1. rhombohedral CsBe₂ScAl₆V₂O₁₈ [R3̄m]: HSE06 theoretical smallest direct band-gap energy Eg,dir 4.41 eV
2. triclinic GaAl₄Cr₂V₅O₁₈ [P1̄]: r2SCANh theoretical VBM–CBM gap 1.8 eV
3. orthorhombic AgSi₂P₃ [Cmc2₁]: r2SCAN+rVV10 compression modulus 96 GPa
4. orthorhombic YHf₂ZrN₅(132) surface [Cmcm]: r2SCAN surface formation energy 1.8 J/m2